Simulation summary

Within r²SCAN+rVV10, an F atom (bonded to 2 Mo of the surface; F-surface Mo 2.08 to 2.20 Å) of reacted NF3 (split into N (on Mo) and 3 × F (on Mo)) on Mo(110), with half a layer of O in threefold hollows (2×1) (coverage 0.89 per nm²) (remark: other products may be lower) is found to have a height h above the top non-H atom of the adsorbate-free slab of 0.6 Å.